Calculated properties

Task: estimate the HSE06@PBE result for Zr(Hf) in HfSSe [P3m1] (1 of 9 replaced).
Answer: calculated largest spacing between adjacent energy levels near the Fermi level 1.330 eV and calculated HOMO-LUMO gap 1.330 eV

When SiO2 (amorphous) is measured, the electron affinity is 0.9 eV (298 K).
Q: What does DFT-LDA give for the (110) face of stishovite (silica) (15.0 Å thick film)?
A: The EA is 4.4 eV.

Q: What does GGA-PBEsol give for Ti2NF2Br [Pmmm]?
A: The length of lattice vector a is 3.105 Å, the b-axis lattice constant is 3.900 Å and the lattice constant c is 6.973 Å.

Q: What does GGA-PBE give for ordered TiSi0.5Ge0.5 [P2/m]?
A: The length of lattice vector a is 2.875 Å, the b-axis lattice constant is 3.791 Å and the lattice constant c is 5.759 Å.

Q: What does r2SCAN meta-GGA give for the (110) surface of NbCo2Al [P4/mmm] (7.9 Å film) (remark: doubtful: it includes the strain energy of another functional's geometry)?
A: The specific surface energy is 2.6 J/m^2.

Q: What does DFT-LDA give for ordered MgSi0.5Ge0.5As2 [I-4]?
A: The atomic volume is 23 A^3/atom.

Task: estimate the HSE06@PBE result for germanium nitride [P31c].
Answer: calculated largest spacing between adjacent energy levels near the Fermi level 3.716 eV and calculated HOMO-LUMO gap 3.716 eV

Q: What does rSCAN give for a neutral N vacancy (next to 6 Zr) in Hf2Zr2N3 [R3m] (28-atom cell)?
A: The average DOS within approximately ±0.4 eV of the Fermi level is 0.453 states/eV per atom.

Task: estimate the PW91 result for the cubic titanium hydride (111) surface (10.2 Å thick film).
Answer: average DOS within approximately ±0.2 eV of the Fermi level 0.751 states/eV per atom

Q: What does DFT-LDA give for the ordered PbS0.75Se0.25 (10-10) surface [R-3m] (3.6 Å thick film)?
A: The ionization potential (IP) is 4.8 eV.

Task: estimate the GGA-PBE result for the PdAu2 (001) surface [I4/mmm] (17.8 Å thick film).
Answer: WF 5.2 eV

Q: What does WC give for Au(Mg) in ordered Hg0.5Mg0.5Se [P3m1] (1 of 9 replaced) (remark: doubtful)?
A: The net magnetic moment of the simulation cell (spin only) is 0.477 μ_B and the max. atomic spin moment ms is 0.094 μ_B.

Task: estimate the HSE06@PBE result for a nanosheet of Janus SnSSe [P3m1] (thickness 1 layer) (remark: doubtful).
Answer: EA 4.8 eV

Task: estimate the revTPSS result for the (11-20) surface of AsP [R3m] (16.3 Å film) (remark: doubtful: it includes the strain energy of another functional's geometry).
Answer: specific surface energy 0.6 J/m^2

Task: estimate the GGA-PBEsol result for the (010) surface of YGaAl2N4 [C2/m] (4.6 Å film).
Answer: WF 4.3 eV

Q: What does DFT-LDA give for Cu(Sn) (q = 0) in stannite-type CZTSe (pure-element reservoirs, 32-atom supercell) (remark: doubtful: it includes the strain energy of another functional's geometry)?
A: The defect formation enthalpy ΔHf is 1.6 eV.

Q: What does GGA-PBEsol give for Li(Ni) (next to 9 Ni and 3 Pt) in FePtNi4 [P3m1] (6.25% Li doping)?
A: The average DOS within approximately ±0.4 eV of the Fermi level is 1.196 states/eV per atom, the spin polarisation near the Fermi level is -52.52 %, the net magnetic moment of the simulation cell (spin only) is 20.39 μ_B and the max. atomic spin moment ms is 2.524 μ_B.

Q: What does GGA-PBEsol give for MnAl2Te4 [I-42m]?
A: The max. atomic spin moment ms is 4.129 μ_B.

Task: estimate the GGA-PBE result for the ordered RuP0.5As0.5 (010) surface [Pmc2_1] (12.9 Å thick film).
Answer: mean distance to the closest neighbouring atom 2.293 Å, slab thickness between the outermost nuclei 11.68 Å and shortest interatomic distance 2.193 Å

Q: What does GGA-PBEsol give for the MgZn2O3 (001) surface [Immm] (4.5 Å thick film)?
A: The specific surface energy is 1.9 J/m^2.

Q: What does DFT-LDA give for the ordered Mg0.5Zn0.5O (010) surface [Cm] (6.5 Å thick film)?
A: The EA is 3.5 eV.

Q: What does r2SCAN meta-GGA give for Bi(Zr) in HfZrTiN3 [P3m1] (1 of 4 replaced)?
A: The average DOS within approximately ±0.4 eV of the Fermi level is 0.335 states/eV per atom.

Task: estimate the GGA-PBE result for ordered RbSnCl2.5Br0.5 [Cmmm].
Answer: CBM effective mass 0.21 m₀

Q: What does r2SCAN meta-GGA give for V(Si) (q = 0) (site 2 of 5) in Si7C [Amm2] (periodic cell with 32 atoms)?
A: The average DOS within approximately ±0.4 eV of the Fermi level is 0.150 states/eV per atom.